monoclinic Al$_{2}$FeLiO$_{6}$ [C2/m, No. 12], (010) face, 12.6 Å film; HISS (remark: not the ground state; doubtful: it includes the strain energy of another functional's geometry); surface energy σ: 1.51 J/m^2
monoclinic Ga$_{2}$In$_{3}$As$_{5}$ [C2, No. 5]; PBEsol; volume per atom: 25.8 Å³ per atom
Y2ScCu3 [P4/mmm], (110) surface, 9.5 Å film; HISS (remark: doubtful: it includes the strain energy of another functional's geometry); surface energy σ: 1.18 J/m^2
monoclinic Nb$_{2}$TiZr$_{3}$Sc$_{2}$C$_{8}$ [C2/m, No. 12]; PBEsol; density of states within about 0.4 eV of the Fermi energy: 0.186 states/eV per atom; highest zone-center phonon frequency of the computed cell: 698.1 cm-1; energy relative to the composition-weighted average of ScZr$_{2}$NbC$_{4}$ and ScTi$_{2}$NbC$_{4}$ in their Imma forms: 15.01 meV/atom